Computed values

We ran r2SCAN ΔSCF on Si-site Sc next to C-site S in 4H-SiC (4H polytype, charge +1, on the C site with 4 Si at 1.89 Å and the Si site with 4 C at 1.88 to 1.89 Å, atom: S with 3 Si at 2.17 Å and 1 Sc at 2.46 Å, part of the defect) (remark: such values missed their lab check, which had only other elements) and found that its S 2p core-level shift with respect to S_C in the +2 charge state is -0.85 eV, its initial-state S 2p binding-energy shift with respect to the S_C defect with charge +2 is -0.90 eV and its S 2p XPS shift due to final-state effects (referenced to sulfur substituting for carbon in the +2 charge state) is 0.05 eV.
We ran PBEsol ΔSCF on r2SCAN geometries on S on the Zn site in sphalerite (ZnS) (charge +2, atom: S with 2 S at 1.99 to 2.13 Å, part of the defect) (remark: such values missed their lab check, which had only other elements) and found that its S 2p core-electron binding energy shift (ΔCEBE) relative to the pristine lattice is 2.21 eV.
We ran r2SCAN ΔSCF on Ca on Ga's site next to S on N's site in wurtzite GaN in P63mc (charge 0, atom: S with 3 Ga at 2.23 Å and 1 Ca at 2.53 Å, part of the defect) (remark: such values missed their lab check, which had only other elements) and found that its S 2p core-level shift with respect to S_N in the +1 charge state is -0.77 eV, its initial-state S 2p binding-energy shift with respect to the S_N defect with charge +1 is -0.87 eV and its S 2p XPS shift due to final-state effects (referenced to sulfur substituting for nitrogen in the +1 charge state) is 0.10 eV.
We ran PBEsol ΔSCF on r2SCAN geometries on N-site S next to N-site O in c-BN (charge 0, atom: S with 4 B at 1.80 to 1.92 Å, part of the defect) (remark: such values missed their lab check, which had only other elements) and found that its S 2p core-level shift with respect to S_N in the +1 charge state is -0.81 eV.